DFT results

Ce6Ni6P17 (space group I-43m); r2SCAN; mean Bader charge (Ce): 1.66 e; mean Bader charge (Ni): -0.07 e; mean Bader charge (P): -0.56 e
V3PtC (space group R-3m); r2SCAN; mean Bader charge (V): 1.29 e; mean Bader charge (Pt): -1.87 e; mean Bader charge (C): -1.99 e
UNpIr6 (space group P4/mmm); r2SCAN; mean Bader charge (U): 1.63 e; mean Bader charge (Np): 1.54 e; mean Bader charge (Ir): -0.53 e
Ca6PN2 (space group C2/m); r2SCAN; mean Bader charge (Ca): 1.22 e; mean Bader charge (P): -2.36 e; mean Bader charge (N): -2.13 e
Sc5Pt (space group C2/m); r2SCAN; mean Bader charge (Sc): 0.58 e
Ra3Yb2O5Te (space group P4/mmm); r2SCAN; mean Bader charge (Ra): 1.52 e; mean Bader charge (Yb): 2.04 e; mean Bader charge (O): -1.45 e; mean Bader charge (Te): -1.40 e
plutonium antimonide (space group P4/mmm); r2SCAN+rVV10; mean Bader charge (Pu): 1.05 e; mean Bader charge (Sb): -1.05 e
C24H14N2 (space group P21); r2SCAN+rVV10; mean Bader charge (H): 0.06 e
CeGa6 (space group P4/nbm); r2SCAN; mean Bader charge (Ce): 1.35 e; mean Bader charge (Ga): -0.22 e
Li2NbO3 (space group P-1); r2SCAN; mean Bader charge (Li): 0.90 e; mean Bader charge (Nb): 2.37 e; mean Bader charge (O): -1.39 e
C9H6Br3F6N3O4S2 (space group P-1); r2SCAN+rVV10; mean Bader charge (H): 0.11 e
Cs2CeAsS3Cl2 (space group Pnma); r2SCAN+rVV10; mean Bader charge (Cs): 0.84 e; mean Bader charge (Ce): 1.96 e; mean Bader charge (As): 0.79 e; mean Bader charge (S): -0.95 e; mean Bader charge (Cl): -0.80 e
MgCoMn3O8 (space group Cm); r2SCAN+U; mean Bader charge (Mg): 1.76 e; mean Bader charge (Co): 1.41 e; mean Bader charge (Mn): 1.99 e; mean Bader charge (O): -1.14 e
Y2Fe3Al14 (space group P63/mmc); r2SCAN; mean Bader charge (Fe): -4.76 e; mean Bader charge (Al): 0.80 e
Ba3Al2SnSi (space group Imm2); r2SCAN; mean Bader charge (Al): 0.30 e
CeCrOSe2 (space group C2/m); r2SCAN; mean Bader charge (Ce): 2.00 e; mean Bader charge (Cr): 1.33 e; mean Bader charge (O): -1.31 e; mean Bader charge (Se): -1.01 e
Sc5Mg2Ni2Cu (space group P4/mbm); r2SCAN; mean Bader charge (Mg): 0.62 e
Ce4TiO4S4 (space group C2/m); r2SCAN; mean Bader charge (Ce): 2.07 e; mean Bader charge (Ti): 1.95 e; mean Bader charge (O): -1.29 e; mean Bader charge (S): -1.26 e
Tl4Sc3NpSe8 (space group R-3m); r2SCAN+rVV10; mean Bader charge (Tl): 0.57 e; mean Bader charge (Sc): 1.80 e; mean Bader charge (Np): 1.77 e; mean Bader charge (Se): -1.18 e
W2Al5 (space group P4/mbm); r2SCAN; mean Bader charge (W): -2.46 e; mean Bader charge (Al): 0.98 e
spinel iron thiochromite (space group Fd-3m); r2SCAN; mean Bader charge (Fe): 1.11 e; mean Bader charge (Cr): 1.41 e; mean Bader charge (S): -0.98 e
La2ZnAl7 (space group P4mm); r2SCAN; mean Bader charge (Zn): -1.71 e
KLiRuCl6 (space group P-31c); r2SCAN+rVV10; mean Bader charge (K): 0.88 e; mean Bader charge (Li): 0.91 e; mean Bader charge (Ru): 1.45 e; mean Bader charge (Cl): -0.54 e
BaPr2CoS5 (space group I4/mcm); r2SCAN; mean Bader charge (Ba): 1.54 e; mean Bader charge (Pr): 1.95 e; mean Bader charge (Co): 0.89 e; mean Bader charge (S): -1.26 e
SrLa2Ru (space group R3m); r2SCAN; mean Bader charge (La): 0.84 e; mean Bader charge (Ru): -1.86 e
Ba4Pt (space group P2/m); r2SCAN+rVV10; mean Bader charge (Ba): 0.51 e; mean Bader charge (Pt): -2.02 e
ordered Na2Ba0.25Sr0.75 (space group P3m1); r2SCAN; mean Bader charge (Na): 0.40 e; mean Bader charge (Sr): -1.18 e
La2AlSi (space group Amm2); r2SCAN; mean Bader charge (La): 1.20 e; mean Bader charge (Al): -0.23 e; mean Bader charge (Si): -2.16 e
ordered Ba1.5Sr0.5Zn (space group P4mm); r2SCAN+rVV10; mean Bader charge (Ba): 0.75 e; mean Bader charge (Sr): 0.86 e; mean Bader charge (Zn): -1.55 e
CuInUSe3 (space group Cmcm); r2SCAN+rVV10; mean Bader charge (Cu): 0.31 e; mean Bader charge (In): 0.68 e; mean Bader charge (U): 1.92 e; mean Bader charge (Se): -0.97 e
Np3S5 (space group Pnma); r2SCAN; mean Bader charge (Np): 1.95 e; mean Bader charge (S): -1.17 e
La2CoSi2 (space group C2/m); r2SCAN; mean Bader charge (La): 1.23 e; mean Bader charge (Co): -0.54 e; mean Bader charge (Si): -0.96 e